Relaxed structures from a DFT study of interstitial O near the interface of Al2O3 on Ga-terminated GaAs(001)

They can include metastable forms and reference structures, such as a clean host or a free molecule. Learned potentials proposed many of the starting structures, and made any amorphous part.

A periodic cell (Al112As96Ga112H4O191, charge -2), relaxed in HSE06:
515
Lattice="11.3358 11.3358 0 -11.3358 11.3358 0 -0.0466 0.1965 31.2178" pbc="T T T"
O 1.748 4.081 0.221
Ga -2.669 8.7 0.156
Ga 8.665 8.68 0.155
Ga -8.766 8.817 0.225
Ga 2.564 8.825 0.233
O 1.752 15.428 0.221
Ga -11.208 11.248 0.32
Ga 0.129 11.259 0.324
Ga -3.169 14.08 0.261
Ga 8.166 14.086 0.259
Ga -5.538 16.827 0.329
Ga 5.794 16.837 0.321
Ga -6.068 11.81 0.492
Ga 5.257 11.816 0.486
Ga 2.864 2.897 0.972
Ga 2.858 14.24 0.977
As -1.524 4.293 1.384
As -1.527 15.625 1.386
As 1.233 7.162 1.462
As 7.086 7.247 1.476
As -4.278 7.266 1.473
As 1.26 18.483 1.461
As -7.238 10.049 1.693
As -1.442 10.05 1.741
As 9.889 10.045 1.737
As 4.09 10.075 1.693
As -10.001 12.668 1.913
As 1.347 12.664 1.923
As -4.379 12.811 1.88
As 6.964 12.798 1.87
As 4.37 4.42 1.954
As 4.366 15.78 1.951
Ga -2.885 5.744 2.914
Ga -0.116 2.969 3.005
Ga 2.68 5.843 2.995
Ga -5.729 8.606 3.003
Ga 5.616 8.609 2.953
Ga -0.126 14.287 2.993
Ga -2.909 17.019 2.961
Ga 2.686 17.179 3.038
Ga -0.033 19.859 3.049
Ga -0.008 8.569 3.091
Ga -2.887 11.385 3.188
Ga 8.441 11.368 3.202
Ga -8.547 11.34 3.291
Ga 2.751 11.306 3.333
Ga 5.695 14.304 3.327
Ga -5.6 14.339 3.373
As 4.148 7.247 4.338
As -1.5 7.127 4.422
As 1.323 15.681 4.446
As -1.473 18.446 4.422
As -1.495 1.556 4.508
As 1.328 4.357 4.452
As -7.177 7.226 4.461
As 6.991 9.945 4.531
As -4.339 9.959 4.527
As -1.497 12.894 4.512
As -4.2 4.427 4.568
As -7.127 12.833 4.589
As 4.196 12.85 4.59
As 1.321 21.257 4.581
As 1.393 9.835 4.669
As -4.285 15.862 4.654
Ga 2.718 2.897 5.924
Ga -0.118 5.737 5.899
Ga -5.746 5.797 5.896
Ga -2.891 8.533 5.909
Ga 8.491 8.539 5.894
Ga -0.051 11.397 5.867
Ga 11.254 11.431 5.926
Ga -2.898 14.324 5.928
Ga 2.733 14.276 5.937
Ga -0.071 17.081 5.91
Ga -2.864 2.943 5.991
Ga -5.712 11.416 5.985
Ga 5.638 11.455 5.972
Ga 2.783 19.912 5.982
Ga 5.347 6.028 6.139
Ga 2.983 8.384 6.182
O 4.183 7.182 7.336
As -1.494 10.009 7.311
As 9.85 10.007 7.327
As 1.319 12.835 7.344
As -7.151 15.553 7.325
As 4.187 15.697 7.324
As 1.318 1.492 7.364
As -1.459 4.329 7.391
As -4.33 7.167 7.362
As 1.207 7.161 7.351
As -7.146 10.005 7.387
As 4.181 10.148 7.382
As -4.279 12.856 7.357
As 7.056 12.858 7.38
As -1.45 15.666 7.373
As -4.188 18.498 7.36
As 1.348 18.489 7.36
Ga 2.999 5.986 8.53
Ga 5.376 8.369 8.549
Ga -2.877 11.419 8.742
Ga -0.038 2.941 8.835
Ga -2.905 5.742 8.78
Ga -5.724 8.596 8.795
Ga -0.113 8.607 8.78
Ga -8.573 11.426 8.789
Ga 8.424 11.378 8.803
Ga 2.751 11.473 8.804
Ga -5.737 14.221 8.779
Ga -0.071 14.241 8.775
Ga 5.591 14.266 8.766
Ga -2.859 17.069 8.794
Ga 2.782 17.094 8.768
Ga -0.069 19.935 8.769
As 1.453 4.417 10.06
As 6.954 9.931 10.086
As -1.51 7.176 10.203
As -4.289 10.023 10.178
As 1.357 9.997 10.219
As -7.154 12.829 10.213
As -1.483 12.815 10.208
As 9.853 12.812 10.201
As 4.199 12.852 10.214
As -4.332 15.673 10.208
As 1.364 15.666 10.158
As 7.012 15.664 10.216
As -1.487 18.528 10.203
As 4.176 18.526 10.209
As 1.352 21.339 10.226
As 4.168 7.193 10.327
Ga 2.702 2.954 11.534
Ga -0.004 5.722 11.502
Ga -5.728 5.787 11.617
Ga -2.911 8.598 11.618
Ga 8.392 8.648 11.569
Ga -5.706 11.417 11.6
Ga -0.046 11.423 11.641
Ga 5.68 11.386 11.554
Ga -2.941 14.207 11.615
Ga 8.41 14.191 11.627
Ga 2.752 14.258 11.584
Ga -0.036 17.106 11.552
Ga 5.614 5.782 11.656
Ga 2.759 8.603 11.72
Ga 11.277 11.436 11.653
Ga 2.769 19.928 11.675
As -1.436 4.315 12.914
As -1.444 15.649 12.924
As 1.377 1.538 13.048
As 4.135 4.329 12.961
As 9.867 9.971 13.044
As 4.26 10.058 13.047
As 4.144 15.692 12.968
As 1.303 7.117 13.055
As -4.361 7.252 13.059
As 7.002 7.262 13.055
As -7.085 10.028 13.051
As -1.462 9.975 13.053
As -4.346 12.797 13.106
As 6.986 12.789 13.098
As 1.373 12.866 13.059
As 1.332 18.462 13.059
Ga -2.845 5.754 14.239
Ga -2.845 17.101 14.249
Ga -0.066 2.98 14.431
Ga 2.773 5.706 14.441
Ga -8.461 11.498 14.434
Ga 2.888 11.502 14.444
Ga -5.861 14.278 14.406
Ga -0.067 14.316 14.435
Ga 5.488 14.28 14.399
Ga -0.036 8.579 14.496
Ga -2.902 11.318 14.49
Ga 8.435 11.318 14.485
Ga 2.776 17.044 14.461
Ga -0.037 19.927 14.489
Ga -5.793 8.611 14.6
Ga 5.546 8.616 14.581
As -4.349 4.442 15.584
As -4.353 15.779 15.581
As -1.504 7.044 15.835
As -9.758 9.957 15.785
As 1.58 9.957 15.782
As -1.469 12.826 15.806
As 9.868 12.826 15.804
As -1.495 18.384 15.836
As 4.003 7.202 15.892
As 4.002 18.538 15.911
As 1.354 4.311 15.958
As -7.228 12.979 16.003
As 4.111 12.993 16.004
As 1.352 15.647 15.962
As -4.249 9.955 16.087
As 7.086 9.957 16.082
Ga -3.124 14.226 16.896
Ga 8.215 14.223 16.897
Ga 5.617 5.827 17.046
Ga -11.113 11.528 16.976
Ga 0.225 11.526 16.975
Ga -5.715 5.821 17.052
Ga -5.525 11.732 17.227
Ga 5.812 11.733 17.224
Ga 0.16 5.974 17.326
Ga -3.134 8.025 17.346
Ga 0.16 17.314 17.33
Ga -3.135 19.367 17.342
Ga 2.374 2.725 17.605
Ga 2.377 14.06 17.608
Ga 2.65 8.573 17.673
Ga 2.646 19.917 17.688
O 0.906 7.675 17.916
O -4.347 13.113 17.903
O 6.989 13.114 17.904
O 0.906 19.014 17.921
O -4.672 7.162 17.966
O 6.664 7.163 17.962
H -6.314 16.101 18.059
H 5.026 16.093 18.063
O -10.047 12.571 18.194
O 1.289 12.572 18.193
O -0.166 10.41 18.438
O -0.165 21.746 18.439
O -2.633 3.682 18.469
O -2.631 15.017 18.468
O -7.023 8.391 18.663
O 4.311 8.387 18.659
O -6.534 11.216 18.703
O 4.8 11.214 18.697
Al -0.228 8.703 18.811
Al -0.233 20.04 18.812
O -0.085 5.078 18.931
O -1.908 8.016 18.865
O -0.084 16.415 18.932
O -1.911 19.352 18.865
O 2.817 3.882 19.015
O 2.817 15.22 19.015
O -9.013 9.984 19.223
O 2.32 9.983 19.223
Al -5.519 7.62 19.548
Al 5.816 7.619 19.546
Al -3.788 13.776 19.504
Al 7.547 13.777 19.505
Al -10.213 11.291 19.552
Al 1.123 11.291 19.551
Al -1.312 3.877 19.689
Al -1.311 15.212 19.689
Al -7.316 9.749 19.796
Al 4.015 9.746 19.792
Al 1.378 4.749 20.125
Al -6.117 12.117 20.112
Al 5.218 12.113 20.107
O -4.95 15.116 20.088
O 6.385 15.117 20.091
Al -6.953 15.38 20.08
Al 4.384 15.378 20.081
Al 1.379 16.085 20.125
O 4.93 6.06 20.236
O 4.933 17.398 20.238
O -2.207 2.309 20.328
O 1.888 6.589 20.293
O -4.41 12.086 20.33
O 6.926 12.084 20.329
O -2.206 13.646 20.328
O 1.89 17.925 20.294
O 0.336 3.169 20.359
O -3.988 6.914 20.409
O 0.337 14.505 20.36
O -3.991 18.248 20.407
O -5.263 9.302 20.462
O 6.073 9.301 20.46
Al -2.451 7.695 20.579
O -0.018 8.593 20.589
Al -2.453 19.029 20.58
O -0.018 19.93 20.59
O -6.979 13.561 20.688
O 4.357 13.558 20.683
Al -4.112 5.205 20.813
O -0.434 11.282 20.783
O 10.902 11.282 20.784
Al -4.112 16.539 20.812
O -2.297 4.917 20.866
O -2.297 16.253 20.865
Al 3.472 6.689 21.048
O -9.476 12.221 21.005
O 1.859 12.221 21.004
Al 3.474 18.027 21.049
O -2.594 9.373 21.114
O 8.741 9.372 21.114
O -7.505 8.444 21.174
O 3.832 8.441 21.172
Al -4.001 10.502 21.214
Al 7.334 10.501 21.213
O -7.051 11.015 21.19
O 4.284 11.013 21.186
O 3.095 4.653 21.285
O 3.098 15.988 21.284
Al 0.578 7.071 21.41
Al -1.595 12.46 21.36
Al 9.74 12.459 21.361
Al 0.579 18.408 21.41
O 0.303 5.296 21.65
Al -0.926 9.798 21.589
O 0.303 16.633 21.65
Al -0.927 21.133 21.59
Al 0.9 2.205 21.671
Al 0.9 13.541 21.672
Al -7.942 12.519 21.819
Al 3.395 12.515 21.815
O -1.446 7.142 22.05
O -1.447 18.478 22.05
Al -6.305 9.269 22.246
Al 5.03 9.267 22.244
O -2.766 11.578 22.235
O 8.569 11.578 22.235
Al -1.346 5.269 22.39
Al -1.346 16.605 22.39
O -4.577 5.208 22.532
O -4.579 16.543 22.531
O -0.565 1.843 22.625
O -0.565 13.179 22.625
O 2.165 2.741 22.819
O 2.164 14.078 22.82
O 3.55 6.553 22.921
O -4.858 10.326 22.852
O 6.476 10.325 22.851
O 3.551 17.889 22.921
Al 2.99 4.48 23.039
O 1.057 7.684 23.015
O -5.293 7.873 23.045
O 6.042 7.872 23.045
Al 2.99 15.815 23.039
O 1.057 19.021 23.015
O -2.311 3.857 23.316
Al -5.942 6.186 23.334
Al 5.393 6.186 23.335
O -0.581 9.686 23.323
O -4.659 13.451 23.272
O 6.677 13.45 23.271
O -2.312 15.194 23.316
O -0.582 21.022 23.324
O -7.346 12.194 23.459
O 3.99 12.192 23.455
Al -4.103 15.135 23.515
Al 7.233 15.135 23.514
O -7.605 9.407 23.604
O 3.731 9.406 23.601
O -6.701 15.713 23.633
O 4.636 15.713 23.631
Al -0.682 7.624 23.821
Al 2.652 7.923 23.791
Al -3.672 11.683 23.762
Al 7.663 11.682 23.761
Al -0.681 18.96 23.822
Al 2.653 19.259 23.791
Al -1.495 2.459 24.001
O -0.701 5.829 24.021
Al -1.495 13.795 24.001
O -0.701 17.165 24.021
Al -4.198 8.866 24.094
Al 7.137 8.866 24.095
O -9.843 12.018 24.272
O 1.494 12.018 24.272
Al -5.996 12.956 24.282
Al 5.339 12.955 24.28
Al 3.085 10.896 24.45
Al 0.384 10.662 24.47
Al -8.251 10.896 24.452
Al 0.384 21.998 24.471
Al 1.538 2.569 24.607
O 2.025 4.44 24.555
O -3.086 10.191 24.574
O 8.248 10.19 24.575
Al 1.538 13.906 24.607
O 2.026 15.776 24.555
O -2.558 7.813 24.682
O -2.559 19.149 24.683
O -2.57 12.73 24.838
O 8.766 12.729 24.839
O -0.176 3.085 24.955
O -9.567 9.687 25.006
O 1.769 9.685 25.003
O -0.176 14.422 24.954
O -6.023 6.286 25.084
O 5.311 6.287 25.086
O -4.91 11.833 25.21
O 6.425 11.833 25.209
O -4.509 15.553 25.161
O 6.827 15.551 25.161
Al -0.463 4.805 25.39
Al -6.314 15.793 25.422
Al 5.022 15.792 25.419
Al -0.463 16.142 25.39
O 2.323 7.184 25.467
Al -1.848 9.38 25.502
O -6.65 13.984 25.523
O 4.683 13.983 25.52
O 2.323 18.519 25.465
Al -1.849 20.716 25.502
O -0.311 8.175 25.561
O -5.217 8.958 25.628
O 6.117 8.958 25.63
O -0.311 19.511 25.561
O -0.72 10.773 25.822
O -0.722 22.11 25.822
O -7.343 11.396 25.929
O 3.992 11.396 25.927
Al 2.244 5.461 26.012
Al 2.244 16.797 26.011
Al 1.335 8.466 26.223
Al 1.336 19.8 26.223
O -1.939 5.132 26.32
Al -5.472 7.335 26.345
Al 5.862 7.335 26.347
O -1.94 16.469 26.321
O 2.027 2.296 26.366
Al -5.682 10.528 26.375
Al 5.653 10.528 26.376
Al -3.538 12.481 26.418
Al 7.798 12.479 26.418
O 2.026 13.631 26.365
Al -2.37 7.098 26.497
Al -2.37 18.436 26.498
O 3.753 4.87 26.634
Al -7.633 13.062 26.599
Al 3.702 13.062 26.597
O 3.754 16.205 26.632
Al -3.721 4.569 26.722
O 0.625 5.231 26.726
Al -3.722 15.907 26.722
O 0.626 16.567 26.725
O -3.989 6.507 26.822
O -3.989 17.844 26.823
O -3.418 14.112 27.031
O 7.918 14.11 27.031
O -2.454 8.907 27.093
O -2.451 20.244 27.094
O -6.719 7.243 27.578
O 4.615 7.244 27.583
Al -0.798 11.083 27.552
Al 10.539 11.083 27.552
O -4.644 11.489 27.604
O 6.696 11.485 27.602
O 2.084 9.024 27.741
O 2.086 20.355 27.741
Al 0.857 2.297 27.765
O -6.509 9.845 27.843
O 4.824 9.847 27.844
O -2.255 12.023 27.787
O 9.083 12.023 27.791
Al 0.856 13.633 27.765
O -5.301 15.868 27.773
O 6.035 15.866 27.773
O -0.667 3.161 27.981
O -1.381 6.916 27.981
O -10.64 11.891 28.013
O 0.694 11.892 28.015
O -0.668 14.497 27.98
O -1.383 18.251 27.983
Al -0.935 5.174 28.084
Al -0.937 16.509 28.084
O -6.99 13.008 28.213
O 4.348 13.009 28.21
Al 4.493 16.883 28.249
Al 4.492 5.547 28.254
Al -2.326 2.648 28.417
Al -7.595 8.542 28.379
Al 3.737 8.544 28.382
Al -2.327 13.986 28.417
O -0.327 9.696 28.503
O -0.323 21.032 28.501
O -2.734 4.515 28.704
O -2.734 15.852 28.705
Al -1.679 8.546 28.761
Al -6.517 11.312 28.777
Al 4.815 11.313 28.779
Al -1.673 19.88 28.763
Al -9.915 10.35 28.915
Al 1.419 10.353 28.919
O 1.863 2.84 29.098
O 2.992 5.407 29.064
O 1.863 14.181 29.097
O 2.994 16.747 29.062
Al -3.647 11.456 29.215
Al 7.69 11.452 29.216
Al -4.407 4.849 29.271
O -8.322 11.292 29.274
O 3.013 11.3 29.28
Al -4.408 16.184 29.273
Al -8.209 13.05 29.525
Al 3.13 13.06 29.525
O 0.083 5.335 29.574
O 0.084 16.669 29.571
O -5.683 6.006 29.72
O 5.651 6.002 29.725
O -2.913 9.846 29.703
O 8.426 9.841 29.705
Al 1.704 4.581 29.773
Al 1.707 15.919 29.771
O -3.049 13.182 29.864
O 8.288 13.185 29.866
O -7.828 8.49 30.051
O 3.496 8.498 30.053
O -5.329 11.45 30.076
O 6.007 11.455 30.073
H -0.562 0.951 30.393
H -0.559 12.302 30.398
O -1.569 7.72 30.451
O -1.545 19.056 30.453
O 1.17 10.151 30.695
O 1.175 21.479 30.694
O -4.423 15.557 30.903
O 6.911 15.566 30.906
O -7.404 13.292 31.041
O 3.938 13.32 31.037
Ga -0.483 6.262 31.134
Ga -0.485 17.581 31.138
